DFT results

r²SCAN+rVV10 with HSE06 band edges run on ordered CdTe0.75Se0.25 (R3m), point defect F_Te, 3a site at x = 0, y = 0, z = 0.94, growth conditions giving the lowest defect formation energy finished: formation energy (charge +1, Fermi level at VBM) = 0.41 eV, formation energy (charge -1, Fermi level at VBM) = 2.54 eV
HSE06 hybrid DFT run on C-type Y2O3, point defect B_Y, 8a site at (0, 0, 0) finished: zero-phonon line (ZPL) for electron capture at q = +1 = 4.65 eV, Franck–Condon relaxation energy on electron trapping by the +1 charge state = 1.31 eV, mean phonon energy ħω for electron capture at q = +1 = 47 meV, lower bound on the Huang–Rhys factor S for electron capture in charge state +1 = 27.9, classical activation energy for non-radiative electron capture by a centre of charge +1 = 2.11 eV, vertical emission energy for radiative electron capture by the +1 state = 3.33 eV
r2SCAN meta-GGA run on CuV4O11 (Cm) finished: calculated direct gap E_g^dir = 1.07 eV
r²SCAN with HSE06 band edges run on antiperovskite Ca3SnO, point defect H_i, growth conditions giving the lowest defect formation energy finished: formation energy (charge +1, Fermi level at VBM) = 1.32 eV, formation energy (charge 0, Fermi level at VBM) = 1.56 eV, formation energy (charge -1, Fermi level at VBM) = 1.85 eV
r2SCAN meta-GGA run on Cs2CuF6 (101) surface (I4/mmm), Cs termination above 3 F finished: sphere-integrated magnetisation of the outermost copper atoms = 0.52 Bohr magnetons
r²SCAN+U+rVV10 run on CrBrCl2 (C2/m) finished: monolayer total magnetic moment = 3 μB per formula unit, geometric thickness of one layer (without vdW radii) = 2.89 Å, relaxation strain of the exfoliated layer = 0.0 %, interlayer spacing in the crystal = 5.88 Å, shortest interlayer contact distance d_min = 3.68 Å
r²SCAN+U run on CaCr1.5V0.5O4 (P21/c), randomly mixed alloy finished: avg. NN spacing (V–O) = 2.03 Å, avg. NN spacing (Cr–O) = 2.01 Å
r2SCAN meta-GGA run on CaZn (Cmcm), (001) surface, ending in CaZn over CaZn finished: perpendicular relaxation of the outermost calcium atoms away from the slab's central plane = -0.05 Å, perpendicular relaxation of the outermost zinc atoms away from the slab's central plane = -0.19 Å